Calculated properties

We ran r2SCAN on a Zn atom (bonded to 4 O; 3.43 Å from the defect) at an O vacancy (charge +2; the missing O was bonded to 1 In, 1 Ga and 2 Zn; nearest metals Zn at 2.2 Å, Ga at 2.3 Å, Zn at 2.4 Å, In at 2.6 Å and Zn at 3.4 Å) in amorphous In-Ga-Zn-O (In:Ga:Zn = 2:1:3) (remark: not checked against measurements; a learned potential made the glass; without the cell's charged background, about 0.2 eV higher per unit of positive charge; with the core hole its sign may differ) and found that its Zn 1s binding energy shift without final-state effects, relative to the Zn average in the defect-free film is -0.18 eV and its initial-state ΔBE(Zn 1s) vs. the same atom without the defect is 0.08 eV.
We ran harmonic transition-state theory on r2SCAN+rVV10//rev-vdW-DF2 on the reaction CH3CCH* → CH3CC* + H* on Al-terminated Ni2Al3(10-11) (remark: the same calculation in rev-vdW-DF2 missed its lab check on barriers) and found that its log10(k1/s⁻¹), forward step, T = 200 °C is -0.8, its log10(k1/s⁻¹), forward step, T = 300 °C is 1.7, its log10(k1/s⁻¹), forward step, T = 400 °C is 3.5, its 300 °C reverse rate constant per site at unit coverages, log10(k/s⁻¹) is 3.8 and its log10 γ at 300 °C, γ = reaction probability per gas-surface collision is 0.0.
When a C atom (bonded to 3 H and N; one of 6 alike) of intact adsorbed HfCp(NMe2)3 on amorphous HfO2 surface with F at an areal density of 6.7 atoms/nm² (at a coverage of 0.84/nm²) is calculated with r2SCAN ΔSCF on r2SCAN+rVV10 geometries (remark: its lab check passed, but had no case like this; one small patch, and a learned potential made the glass; the surface is metastable, as it has a lower form), the BE(C 1s) relative to E_vac of the surface prior to adsorption (single-line experimental calibration) is 291.12 eV.
When N replacing O near the interface of an amorphous HfO2 layer on amorphous In2O3 (distance from interface 1 into the amorphous In2O3: 0.6 Å) is calculated with r2SCAN (remark: one site in one model; one charge is only metastable; the glass itself may hold the carrier; the same calculation in HSE06 missed its lab check), the 0/-1 CTL referenced to the VBM of amorphous In2O3 is 1.54 eV.
When an In atom (bonded to 5 O; 2.79 Å from the defect) at an O vacancy with one H 2.7 Å away (charge -1; as H on metal; the missing O was bonded to 3 In; the metals nearest to the vacant site are Ga at 1.6 Å, In at 2.1 Å, In at 2.1 Å, In at 2.2 Å and In at 3.9 Å) in amorphous In-Ga-Zn oxide (In:Ga:Zn = 10:1:1) is calculated with r2SCAN (remark: not checked against measurements; a learned potential made the glass; it may ionize in a larger cell; metals trap two of the electrons, and in HSE06 such forms are almost never as stable as charge +1; without the cell's charged background, about 0.2 eV higher per unit of positive charge; with the core hole its sign may differ), the In 1s binding energy shift without final-state effects, relative to the In average in the defect-free film is 0.19 eV and the initial-state ΔBE(In 1s) vs. the same atom without the defect is 0.05 eV.
When the gas-phase ligand exchange Pt(MeCp)(CH3)3 + Al(C2H5)3 → Pt(C2H5)(MeCp)(CH3)2 + Al(C2H5)2(CH3) is calculated with r2SCAN-D4//ωB97X-D3(BJ) (remark: not checked against measurements), the enthalpy of reaction at 298 K is -20.5 kJ/mol.
We ran PBEsol on the band of the Si-N stretch of N bonded to three Al and Si (mixed with the symmetric Al-N stretch of N bonded to three Al and Si; skeletal bend at Al bonded to four N; one mode per cell) at the reacting site after the step SiMe3(NMe2) → SiMe3* + NMe2* on bare AlN(10-10) (0.9 nm² cell) (remark: the product may have lower forms) and found that its vibrational frequency in the harmonic approximation is 771 cm-1.
We ran HSE06 on Ga vacancy near the pseudomorphic Al0.25Ga0.75N/GaN(0001) interface (interface 2: N-polar GaN(000-1) against Al0.25Ga0.75N, site 1.6 Å into GaN with 4 N neighbours) (remark: one site in one model; a metastable level; a broken-symmetry spin state; this method missed its lab check) and found that its thermodynamic charge transition level ε(+1/0) referenced to the GaN valence band maximum is 0.71 eV, its depth of the (+1/0) level below the GaN conduction band minimum is 2.50 eV, its thermodynamic charge transition level ε(+1/0) referenced to the Al0.25Ga0.75N valence band maximum is 0.91 eV and its depth of the (+1/0) level below the Al0.25Ga0.75N conduction band minimum is 2.81 eV.
We ran HSE06 on the H_i-N_O associate in MgO (charge -1, spin 1/2, about Cs symmetry, nucleus: Mg with 1 H at 1.87 Å and 6 O at 2.07 to 2.19 Å, 1.87 Å from the atom with the most spin) (remark: this charge is never the stable one) and found that its e²qQ/h for ²⁵Mg is -1.74 MHz, its quadrupolar asymmetry parameter ηQ is 0.21, its net unpaired spin inside the atomic Voronoi polyhedron is -0.001 electrons, its s-orbital spin population in the atom's PAW sphere is -0.001 electrons and its atomic d spin population ρd (PAW sphere) is 0.002 electrons.
When the etch reaction LiF(s) + DME(g) → LiF(DME)(g) (DME = 1,2-dimethoxyethane) of bulk LiF in Fm-3m is calculated with RPBE//r2SCAN+rVV10 (remark: only r2SCAN+rVV10 has a lab check's verdict), the ΔE_rxn per atom removed (overall reaction) is 1.48 eV.
When SiC (polytype 3C, space group F-43m, dopant Ti, Si-site dopant occupancy 6.25%, concentration 3.0×10²¹ cm⁻³) (periodic dopants in the neutral charge state, lattice vectors of the r2SCAN-relaxed undoped host) is calculated with r2SCAN (remark: not checked against measurements), the average relative lattice constant change expected on relaxing the supercell is 0.551 %, the Δa/a per unit doping concentration is 1.82 Å^3 and the computed ΔEg from dopant-induced strain only is 0.011 eV.
When an ordered monolayer of the phosphonic acid C11H26NO3P (R-PO(OH)2 → RPO3H* + ½ H2, R = 11-aminoundecyl) on pristine (110) facet of Ta (coverage 5.21 molecules nm⁻², 2 per surface cell) is calculated with optB88-vdW on rev-vdW-DF2 geometries (remark: this kind of calculation missed its lab check; such changes were mostly too negative; noisy by about 0.05 eV), the WF shift vs. uncoated substrate is -3.04 eV.
We ran PBEsol on HSE06 geometries on interstitial H (charge +1; 1.4 Å into the Al0.25Ga0.75N from the interface at the metal face (0001) of Al0.25Ga0.75N; nearest its centre are H at 0.0 Å, N at 1.0 Å and Ga at 2.0 Å) in a stack of Si3N4 on polar Al0.25Ga0.75N surfaces (remark: atoms' shifts narrowly missed their lab check; one small model of the interface) and found that its initial-state contribution to the defect-induced N 1s binding-energy shift of an atom 1.0 Å from the defect's center is 0.81 eV, its initial-state contribution to the defect-induced Ga 2p binding-energy shift of an atom 2.0 Å from the defect's center is 1.32 eV, its initial-state contribution to the defect-induced Ga 2p binding-energy shift of an atom 2.3 Å from the defect's center is 0.42 eV, its initial-state contribution to the defect-induced Ga 2p binding-energy shift of an atom 2.4 Å from the defect's center is 0.45 eV, its initial-state contribution to the defect-induced N 1s binding-energy shift of an atom 2.4 Å from the defect's center is 0.62 eV and its initial-state contribution to the defect-induced Al 2p binding-energy shift of an atom 2.6 Å from the defect's center is 0.47 eV.
When Cr_Zr in monoclinic ZrO2 (charge 0, spin 1, about C1 symmetry, nucleus: O with 1 Cr at 1.88 Å and 2 Zr at 2.08 Å, 1.88 Å from the atom with the most spin) is calculated with HSE06, the ¹⁷O HFC principal value Aii (lowest in magnitude) is -1.11 MHz, the oxygen-17 hyperfine interaction tensor eigenvalue with the middle absolute value is -4.52 MHz, the principal component of A(¹⁷O) with the largest absolute value is 9.42 MHz and the core-polarisation term of the isotropic ¹⁷O HFCC is 0.37 MHz.
We ran HSE06 on r2SCAN geometries on an O atom (bonded to 3 Ga; 2.23 Å from the defect) at interstitial H (charge -1; as a hydroxyl; nearest metals Ga at 2.5 Å, In at 2.7 Å, Ga at 2.7 Å, Ga at 2.9 Å and Ga at 2.9 Å) in amorphous In-Ga oxide (In:Ga = 1:5) (remark: such values missed their lab check; a learned potential made the glass; metals trap two of the electrons, and in HSE06 such forms are almost never as stable as charge +1) and found that its C_Q(¹⁷O) is 4.42 MHz.
When a Zn atom (bonded to 4 O; 2.59 Å from the defect) at interstitial H (charge +1; as a hydroxyl; nearest metals Zn at 2.3 Å, Zn at 2.4 Å, Zn at 2.6 Å, Zn at 2.6 Å and Zn at 2.6 Å) in amorphous In-Zn-O with In:Zn = 1:2 is calculated with HSE06 on r2SCAN geometries (remark: such values missed their lab check; a learned potential made the glass), the ⁶⁷Zn quadrupolar coupling constant C_Q is 25.4 MHz.